First-principles data

- ScInN2 in #166, neutral N vacancy, under +1.6% of biaxial strain in the (0001) plane ({111} on the underlying cubic axes), 28-atom cell, from the pure elements: PET-OMat-S (machine-learned potential) formation enthalpy 2.3 eV
- anatase TiO2, neutral O vacancy, 30-atom cell, O-rich: PBEsol formation enthalpy 5.0 eV
- Re3MoO12 in P4/mmm, neutral O vacancy (site 5 of 5), 32-atom cell, from the pure elements: r2SCAN (remark: doubtful) formation enthalpy 3.3 eV
- Cs2SiF6 in #225, neutral Cu at an interstitial site, 36-atom cell, from the pure elements: r2SCAN formation enthalpy 3.9 eV
- Ge5SiN8 in Pm, neutral H interstitial, 28-atom cell, from the pure elements: PBE formation enthalpy 2.1 eV
- Cu2CoSnS4 in I-42m, neutral Sn interstitial, 32-atom cell, from the pure elements: MACE-MPA-0 (machine-learned potential) formation enthalpy 1.9 eV
- NaCl-type ZrP, neutral Zr vacancy, 32-atom cell, P-rich: SCAN (remark: doubtful: it includes the strain energy of another functional's geometry) formation enthalpy 0.1 eV
- Sb2STe2 in #1, neutral antisite Te on the Sb sublattice (site 3 of 6), 30-atom cell, from the pure elements: PBE+D3(BJ) formation enthalpy 1.0 eV
- HfZr3Ti2N6 in #8, neutral antisite Ti on the Zr sublattice (site 1 of 3), 36-atom cell, from the pure elements: PBEsol formation enthalpy 0.1 eV
- Sn4As3P in Pm-3m, neutral As vacancy, 32-atom cell, from the pure elements: vdW-DF-cx (remark: doubtful: it includes the strain energy of another functional's geometry) formation enthalpy 1.2 eV
- BiTeI in #156, neutral antisite I on the Te sublattice, 27-atom cell, from the pure elements: r²SCAN+D3(BJ) formation enthalpy 0.5 eV
- Hf2ZrS5Te in #156, neutral H at an interstitial site, 36-atom cell, from the pure elements: PBE+D3(BJ) (remark: doubtful) formation enthalpy 0.6 eV
- Ga3P2As in #44, neutral Ga vacancy (next to 1 As and 3 P), 30-atom cell, from the pure elements: PBE (remark: doubtful: it includes the strain energy of another functional's geometry) formation enthalpy 3.5 eV
- Sc2GaAlO6 in #8, neutral Sc vacancy (6-fold site), 30-atom cell, from the pure elements: PBEsol formation enthalpy 11.8 eV
- La2CrAlO6 in #148, neutral Cr vacancy, 40-atom cell, from the pure elements: PBE formation enthalpy 5.0 eV
- TiMnPd2Sb2 in R3m, neutral Sb vacancy (site 2 of 2), 24-atom cell, from the pure elements: PET-OMat-S (machine-learned potential) formation enthalpy 3.2 eV